DFT results

| crystal | space group | system | theory | remark | result |
|---|---|---|---|---|---|
| BaAu₂AgGa | I4̄m2, tetragonal | - | HSE06 | - | calculated band gap 0.00 eV |
| Ti2W3C2N3 | P3m1 | - | GGA-PBEsol | - | density of states within about 0.4 eV of the Fermi level 0.414 states/eV per atom; spin polarisation near the Fermi level -0.09 %; largest spin moment on one atom 0.114 μB |
| CrPd₂Au₆ | C2/m, monoclinic | (001)-oriented surface, 12.1-Å-thick slab | GGA-PBEsol | not the ground state | magnetic moment 0.42 μB per atom |
| CaPdAgSi₂ | - | thin (100)-oriented layer, approx. thickness 10 Å, Cd instead of the outermost Ag | HSE06 | - | work function 4.23 eV |
| RbCo2Se2 | I4/mmm | - | GGA-PBEsol | - | volume 19.8 Å³ per atom |
| Cd₃HgSeTe₃ | Cm, monoclinic | (010)-oriented surface, 4.5-Å-thick slab | GGA-PBEsol | - | ionization energy 5.37 eV |
| TaWC | P3̄m1, trigonal | - | PET-OMat-S (machine-learned potential) | - | shear modulus (Hill average) 128.1 GPa; Young's modulus (Hill average) 331.2 GPa; elastic constant C11 448.8 GPa; elastic constant C12 146.3 GPa; elastic constant C13 182.0 GPa; elastic constant C33 478.9 GPa |
| SrPdZnGa | R3m, rhombohedral | neutral point defect V(Pd), 32-atom host supercell | vdW-DF2 | - | density of states within about 0.4 eV of the Fermi level 0.514 states/eV per atom |
| Y₄Si₃ | I4̄3d, cubic | neutral point defect V(Y), 28-atom host supercell | r²SCAN | - | density of states within about 0.4 eV of the Fermi level 0.471 states/eV per atom |
| SrAuP | P6̄m2, hexagonal | (112̄0)-oriented surface, 8.5-Å-thick slab | GGA-PBEsol | - | surface energy 0.90 J/m² |
| MgP₂ | Pna2₁, orthorhombic | point defect Se(P) (site 2 of 2), sublattice concentration 1/16 | PET-MAD-S 1.6 (machine-learned potential) | - | substitution energy 0.49 eV |
| Ti₅Sb₃ | I4/mcm, tetragonal | (101)-oriented surface, 4.8-Å-thick slab | MS-B86bl | doubtful: it includes the strain energy of another functional's geometry | surface energy 1.01 J/m² |
| ordered ZnS₀.₈Te₀.₂ | I4̄, tetragonal | (100)-oriented surface, 8.7-Å-thick slab | HISS | - | calculated band gap 3.10 eV |
| CuAgV₂O₆ | Immm, orthorhombic | - | r²SCAN | - | density of states within about 0.4 eV of the Fermi level 0.354 states/eV per atom |
| TaNiGa | P6̄2m, hexagonal | (101̄0)-oriented surface, 5.4-Å-thick slab | HSE06 | doubtful: it includes the strain energy of another functional's geometry | surface energy 2.86 J/m² |
| Ga₂BN₃ | Imm2, orthorhombic | (100)-oriented surface, 4.4-Å-thick slab | HSE06 | - | electron affinity 3.74 eV |
| Hf₅Ru₆Sn | Immm, orthorhombic | point defect Sc(Hf) (site 2 of 3), dopant: Sc, 10% | GGA-PBEsol | - | density of states within about 0.4 eV of the Fermi level 0.207 states/eV per atom |
| Y₄SiSeS₂ | P2/m, monoclinic | point defect Zr(Y) (next to 3 S, 1 Se and 2 Si), sublattice concentration 1/16 | HSE06 | - | density of states within about 0.4 eV of the Fermi level 0.287 states/eV per atom |
| Y6C2N | C2/m | neutral C-on-N antisite, 36-atom cell | r²SCAN+SOC | - | density of states within about 0.4 eV of the Fermi level 0.691 states/eV per atom |
| Ba₂RhPdGa | P4/nmm, tetragonal | point defect Rb(Ba) (10-fold site), dopant: Rb, 25% | vdW-DF-cx | - | density of states within about 0.4 eV of the Fermi level 0.460 states/eV per atom |
| D022 TaAl₃ | - | point defect Zn(Ta), sublattice concentration 1/9 | AM05 | doubtful: it includes the strain energy of another functional's geometry | substitution energy 2.13 eV |
| Ba₅AgZn₄ | P4/mmm, tetragonal | (110)-oriented surface, 11.3-Å-thick slab | r²SCAN | - | mean distance to the nearest neighbour 3.356 Å; distance between the film's outermost nuclei 8.845 Å; shortest distance between two atoms 3.320 Å |
| RbFeS₂O₈ | P3̄, trigonal | neutral point defect Sᵢ, 36-atom host supercell | r²SCAN-L | not the ground state | net spin moment of the cell 15 μB; largest spin moment on one atom 4.042 μB |
| Cd₄HgS₄Se | P1, triclinic | - | DD-r²SCANH | - | calculated widest gap near the Fermi level 1.854 eV; calculated gap between filled and empty levels 1.854 eV |